Simulation summary

Formula	Space group	Method	ΔHf [eV/atom]
triclinic Ge4As3PSe4	P1, #1	HSE06+D3(BJ)	-0.1
SrCaF2Br2	P-1	r2SCAN	-3.3